Calculated properties

We ran DFT (r2SCAN) on neutral Ta on the Ni site (TaNi) in Ti2TaNi2Al5 (space group No. 127) (40-atom cell, from the pure elements) and found that its defect formation enthalpy ΔH_f is 2.81 eV. When neutral Co on the Mo site (CoMo) (next to 2 Co, 10 Mo and 2 Ti) in TiMo6Co (space group No. 12) (24-atom cell) is calculated with DFT (r2SCAN), the density of states within about 0.4 eV of the Fermi energy is 0.750 states/eV per atom, the spin polarisation near the Fermi level is 6.92 %, the net spin magnetic moment per cell is 8.539 μ_B and the largest local magnetic moment (spin contribution) is 1.937 μ_B. When the W (110) surface (space group No. 223) (11.6 Å film) is calculated with DFT (PBEsol), the surface energy σ is 3.90 J/m2. As measured, W (Im-3m) has a mean surface energy of 2.9 J/m² (crystal-vapour). When the Fe2Ir5Ni2 (110) surface (space group No. 12) (10.6 Å film) is calculated with OFR2 (remark: not the ground state), the magnetization M is 0.80 μB per atom. We ran r2SCAN+rVV10 on Pd6ZnIn5 (space group No. 12) and found that its density of states within about 0.4 eV of the Fermi energy is 0.330 states/eV per atom. We ran HISS on the Ag2In2GeO6 (110) surface (space group No. 12) (9.4 Å film) and found that its calculated minimum vertical band gap is 2.827 eV. When CrPt2Au (space group No. 123) is calculated with DFT (r2SCAN), the density of states within about 0.4 eV of the Fermi energy is 0.769 states/eV per atom, the spin polarisation near the Fermi level is 56.96 % and the largest local magnetic moment (spin contribution) is 3.428 μ_B. When a neutral missing Ni atom (VNi) (site 3 of 3) in FeNi7 (space group No. 123) (32-atom cell) is calculated with DFT (r2SCAN), the density of states within about 0.4 eV of the Fermi energy is 0.883 states/eV per atom, the spin polarisation near the Fermi level is -67.74 %, the net spin magnetic moment per cell is 31.19 μ_B and the largest local magnetic moment (spin contribution) is 3.193 μ_B. When a neutral S vacancy in Co2AuS4 (space group I41/amd) (28-atom cell) is calculated with DFT (r2SCAN), the average outward displacement of the defect's nearest neighbors is 0.165 Å and the largest displacement magnitude among host-lattice atoms is 0.284 Å. When Ag substituting for Au (AgAu) in Rb3AuSn4 (space group No. 59) (1 in 4) is calculated with vdW-DF-C09, the calculated max. energy gap near E_F is 0.613 eV and the calculated energy separation between the highest filled and lowest empty states is 0.613 eV. We ran EAM (force field) on Au5Ag2Al (space group No. 55) and found that its polycrystalline shear modulus in the Voigt-Reuss-Hill approximation is 30.65 GPa, its Young's modulus (Voigt–Reuss–Hill average) is 85.75 GPa, its Poisson's ratio (Hill) is 0.399, its longitudinal sound speed in the polycrystalline material is 3.470 km/s, its transverse acoustic velocity v_T in polycrystalline form is 1.423 km/s and its Debye temperature Θ_D from the average sound velocity is 187.1 K. When VSe2H (space group No. 160) is calculated with rVV10, the directionally averaged hole effective mass (harmonic mean) is 3.112 m0, the polycrystalline shear modulus in the Voigt-Reuss-Hill approximation is 27.41 GPa, the Young's modulus (Voigt–Reuss–Hill average) is 69.82 GPa, the stiffness matrix element C11 is 169.7 GPa and the stiffness matrix element C12 is 54.42 GPa. When Ag2PdSn (space group No. 187) is calculated with PET-OMAD-S (machine-learned potential), the average volume per atom is 18.1 Å^3/atom. We ran hybrid DFT (HSE06) on CePd2In8 (space group No. 12) and found that its calculated energy gap is 0.00 eV. We ran HSEsol+SOC on PbAl2TiO6 (space group No. 15) (remark: doubtful) and found that its CBM effective mass is 1.59 m0. When the CaPd4P2 (001) surface (space group No. 136) (5.5 Å film) is calculated with DFT (r2SCAN), the ⟨d_NN⟩ is 2.452 Å, the separation of the film's two opposite outermost atomic planes is 3.889 Å and the closest atom–atom distance is 2.356 Å.